With DFT-HSE06, we obtain for the point defect Cu_Ge in diamond-cubic Ge (space group Fd-3m, #227) (at the measured lattice, charge -1, spin 1, about C3v symmetry, nucleus: Ge with 4 Ge at 2.44 to 2.45 Å, 3.96 Å from the atom with the most spin, mean of 3 alike) (remark: the ground state is unsure; probably depends on the cell's size; sensitive to the k-mesh; the isotropic part lacks core polarization) an isotropic ⁷³Ge hyperfine coupling a of -2.00 MHz and an axial ⁷³Ge hyperfine coupling b (A∥ = a + 2b) of -0.56 MHz.